Crystal & Space group & System & Functional & Maximum site-projected spin moment [Bohr magnetons] \\
\hline
Li$_2$MnGeSe$_4$ & I$\bar{4}$2m, No. 121 & spins parallel & PBEsol+U & 4.580 \\
Ca$_2$CrNbO$_6$ & C2/m, No. 12 & - & r²SCAN & 2.772 \\